Simulation summary

RuSc₄Mg₃(110) slab (space group P4/mmm), film thickness 11.4 Å / BEEF-vdW (remark: doubtful) / density of states within about 0.2 eV of the Fermi level: 1.177 states/eV per atom
Cr₅V₃(110) slab (space group P4/mmm), film thickness 8.1 Å / LDA / density of states within about 0.2 eV of the Fermi level: 0.957 states/eV per atom
AgBa₂(010) slab (space group Pnma), film thickness 9.5 Å / PBEsol / density of states within about 0.2 eV of the Fermi level: 1.253 states/eV per atom
Sr6MgAg (space group I4/mmm), (100) surface, 14.3 Å film / BLYP / density of states within about 0.2 eV of the Fermi level: 0.910 states/eV per atom
Bi₄Y₃Ca(010) slab (space group P2/c), film thickness 8.8 Å / r²SCAN+SOC / density of states within about 0.2 eV of the Fermi level: 0.379 states/eV per atom
Ni₄Pd₂Co(112̄0) slab (space group R3m), film thickness 3.9 Å / r2SCAN / density of states within about 0.2 eV of the Fermi level: 0.862 states/eV per atom / spin polarisation near the Fermi level: -65.34 % / largest spin moment on one atom: 2.190 μB
MgCa₄Sr, (110) surface slab, thickness ≈ 8 Å, indices referred to the ordered cell, La substituted for the outermost Ca / PBEsol / density of states within about 0.2 eV of the Fermi level: 1.535 states/eV per atom
MnFeGa (space group I4mm), (110) surface, 9.2 Å film / r2SCAN / density of states within about 0.2 eV of the Fermi level: 0.495 states/eV per atom / spin polarisation near the Fermi level: -25.21 % / largest spin moment on one atom: 4.174 μB
AuNi, (001) surface slab, ~14 Å thick, outermost Au replaced by Ag / HSE06 / density of states within about 0.2 eV of the Fermi level: 0.231 states/eV per atom / spin polarisation near the Fermi level: 2.59 % / largest spin moment on one atom: 0.848 μB
Sn₄AuIr, (101) surface slab, approximately 11 Å thick, {111} in cubic notation / LDA / density of states within about 0.2 eV of the Fermi level: 0.421 states/eV per atom
TiNiAl2 (space group P3m1) / PBEsol / density of states within about 0.2 eV of the Fermi level: 0.535 states/eV per atom / mean Fermi velocity: 2.077 10⁵ m/s / shear modulus (Hill average): 53.23 GPa / Young's modulus (Hill average): 139.1 GPa / elastic constant C11: 183.2 GPa / elastic constant C12: 83.93 GPa
HfNb2Si2 (space group P4/mbm), (100) surface, 6.8 Å film / r2SCAN / density of states within about 0.2 eV of the Fermi level: 0.966 states/eV per atom
ThSi2-type YSi₂(110) slab, film thickness 8.3 Å / r2SCAN / density of states within about 0.2 eV of the Fermi level: 0.408 states/eV per atom
rocksalt CeN(110) slab, film thickness 8.8 Å / PBEsol / density of states within about 0.2 eV of the Fermi level: 2.214 states/eV per atom
Bi₂AuPt (space group R3̄m) / r2SCAN / density of states within about 0.2 eV of the Fermi level: 0.432 states/eV per atom / mean Fermi velocity: 9.440 10⁵ m/s
Cu₂Pd₃Mg(101̄0) slab (space group P3̄m1), film thickness 3.7 Å / r²SCAN+SOC (remark: doubtful) / density of states within about 0.2 eV of the Fermi level: 0.370 states/eV per atom